Computed values

In the lab, LuO4P (I41/amd) shows a band gap of 8.27 eV (approximate). At the HSE06@PBE level, zircon-type LuO<sub>4</sub>P (I4<sub>1</sub>/amd, No. 141) shows a computed E<sub>gap</sub> of 8.00 eV. As measured, unstrained FeP2 (C18, Pnnm) has a band gap of 0.4 eV. According to GW (G0W0 from PBE), orthorhombic iron phosphide FeP<sub>2</sub> (Pnnm, No. 58) (lattice parameters set to RuP<sub>2</sub> values) has a computed E<sub>gap</sub> of 0.41 eV. At the DFT-PBEsol level, rhombohedral N<sub>2</sub>SiZn (R-3m, No. 166) ((0001)-plane biaxial strain: -0.8%) shows a computed E<sub>gap</sub> of 2.36 eV. According to DFT (LDA), antifluorite Na<sub>2</sub>Se has a computed E<sub>gap</sub> of 2.03 eV. In experiments on BN (phase not stated) at ambient pressure, the band gap is 6.4 eV (300 K, indirect). According to GW (G0W0 from PBE), w-BN (P63mc) (at 16 GPa) has a computed E<sub>gap</sub> of 6.65 eV. Measurements on Ag2O (Pn-3m) at ambient pressure find a band gap of 1.2 eV. At the DFT (r2SCAN) level, cubic Ag<sub>2</sub>O (at 3 gigapascals) shows a computed E<sub>gap</sub> of 0.29 eV. According to HSE06@PBE, tetragonal yttrium gallium nitride YGaN<sub>2</sub> (P-4m2, No. 115) (under biaxial strain of +1.5% in the (110) plane, other dimensions fixed) has a computed E<sub>gap</sub> of 1.51 eV. In experiments on O2Si (P3121), the band gap is 9.0 eV (quartz, approximate). At the PBE+D3 level, quartz (O<sub>2</sub>Si) (P3<sub>1</sub>21, No. 152) shows a computed E<sub>gap</sub> of 5.84 eV.